| Compound | Space group | Case | Functional | Remark | Energy of formation [eV] |
|---|---|---|---|---|---|
| ordered Sc2Cd0.5Zn0.5O4 | F-43m | neutral antisite Zn on the Sc sublattice, 28-atom cell, μi = μi(pure element) | r²SCAN+D3(BJ)-ATM | - | 7.69 |
| RbKSb2S4 | C2 | neutral Rb vacancy, 32-atom cell, from the pure elements | PET-OMat-S+D3(BJ) (machine-learned potential) | - | 3.17 |
| Ta2Pt9Ni | P4/mmm | neutral Pt vacancy (site 3 of 4), 24-atom cell, from the pure elements | r²SCAN+rVV10 | doubtful: it includes the strain energy of another functional's geometry | 2.12 |
| silicon | P2_1/m | neutral He interstitial, 36-atom cell, μi = μi(pure element) | DFT (PBEsol) | - | 0.22 |
| lead tin zinc telluride (Pb4SnZnTe6) | P1 | neutral Pb vacancy (site 3 of 4), 36-atom cell, μi = μi(pure element) | PET-MAD-S 1.6 (machine-learned potential) | - | 1.29 |
| intermetallic CaMg8Y3 | P3m1 | neutral Y vacancy (next to 3 Ca, 12 Mg and 1 Y), 36-atom cell, μi = μi(pure element) | r²SCAN+rVV10 | doubtful: it includes the strain energy of another functional's geometry | 1.73 |
| Zr4InSiC2 | P-6m2 | neutral Zr vacancy (site 2 of 2), 32-atom cell, μi = μi(pure element) | r2SCAN meta-GGA | - | 5.07 |
| Zn2SnSi2O8 | C2/m | neutral H interstitial, 26-atom cell, μi = μi(pure element) | HSE06 hybrid DFT | doubtful: it includes the strain energy of another functional's geometry | 1.31 |
| Pb5SnSe3Te3 | Cm | neutral Se vacancy (site 1 of 3), 36-atom cell, from the pure elements | N12 | doubtful: it includes the strain energy of another functional's geometry | 2.11 |
| ordered In0.8Ga0.2Te0.6Se0.4 | Cm | neutral Se vacancy (next to 3 Ga and 3 In), 30-atom cell, μi = μi(pure element) | DFT (PBEsol) | - | 1.41 |
| uranium cobalt silicide (UCo2Si2) | Fmmm | neutral H interstitial, 30-atom cell, μi = μi(pure element) | DFT-LDA | doubtful: it includes the strain energy of another functional's geometry | 0.09 |
| intermetallic Mn2FePt2Ni7 | Cmmm | neutral Mn vacancy, 24-atom cell, μi = μi(pure element) | PET-OMat-S (machine-learned potential) | - | 2.08 |
| zirconium vanadium antimonide (Zr6VSb2) | P31m | neutral H interstitial, 27-atom cell, μi = μi(pure element) | r2SCAN meta-GGA | - | -0.70 |
| ordered ScGa2.5Al0.5 | Pbam | neutral Sc vacancy, 32-atom cell, μi = μi(pure element) | r2SCAN meta-GGA | doubtful | 2.21 |
| calcium scandium sulfide (CaScS2) | R-3m | neutral Sc vacancy, 28-atom cell, μi = μi(pure element) | r²SCAN+D3(BJ)-ATM | - | 1.76 |
| Nb2CN | P3m1 | neutral Nb vacancy (site 2 of 4), 32-atom cell, μi = μi(pure element) | PET-OMat-S (machine-learned potential) | - | 2.49 |